At the PET-OMat-S (machine-learned potential) level, Ta2NbGe3 (P-3m1) shows a C44 of 93.24 GPa, a Poisson's ratio from the Hill-averaged bulk and shear moduli of 0.366, an isotropic aggregate VP of 4.399 km/s, a transverse acoustic velocity vT in polycrystalline form of 2.021 km/s and a Debye temperature from elastic constants of 257.2 K.